DFT results

When SnScRbBr6 (#149) is calculated with r2SCAN+rVV10 shifted to the HSE06 gap, the refractive index n (λ → ∞) is 1.93, the high-frequency dielectric constant ε∞ is 3.74, the refractive index at 589 nm is 2.02, the Δn(λ → ∞) is 0.098, the Δn at 589 nm is 0.139 and the Vd is 13.
When In6Pt4Ba (#187) is calculated with r2SCAN, the incompressibility is 106 GPa.